When Cs2NaErF6 (Fm-3m) is calculated with DFT (r2SCAN) (remark: without LO-TO splitting), the highest zone-center phonon is 482 cm-1.
When Cs2NiP2S6 (P21/c) (at 300 K) is calculated with r2SCAN+rVV10, the frequency below which heat is carried in 100 nm grains (50%) is 37 cm-1 and the frequency below which heat is carried in 100 nm grains (90%) is 148 cm-1.